First-principles data

Ca6Pd5In (Immm) was studied in r2SCAN, where its mean atoms-in-molecules (AIM) basin volume for Ca equals 13.9 Å3, its mean atoms-in-molecules (AIM) basin volume for Pd equals 31.1 Å3 and its mean atoms-in-molecules (AIM) basin volume for In equals 32.2 Å3.
Within r2SCAN, HfTi2Pt9 (P4/mmm) is found to have a mean atoms-in-molecules (AIM) basin volume for Hf of 11.3 Å3, a mean atoms-in-molecules (AIM) basin volume for Ti of 8.9 Å3 and a mean atoms-in-molecules (AIM) basin volume for Pt of 17.3 Å3.
Within r²SCAN+rVV10, C4H12O3Si (P21/c) is found to have a mean atoms-in-molecules (AIM) basin volume for H of 5.7 Å3, a mean atoms-in-molecules (AIM) basin volume for Si of 4.6 Å3, a mean atoms-in-molecules (AIM) basin volume for C of 12.0 Å3 and a mean atoms-in-molecules (AIM) basin volume for O of 16.5 Å3.
Ti4W2Si3C3 (C2/c) was studied in r2SCAN, where its mean atoms-in-molecules (AIM) basin volume for Ti equals 9.1 Å3, its mean atoms-in-molecules (AIM) basin volume for W equals 14.0 Å3, its mean atoms-in-molecules (AIM) basin volume for Si equals 18.4 Å3 and its mean atoms-in-molecules (AIM) basin volume for C equals 11.1 Å3.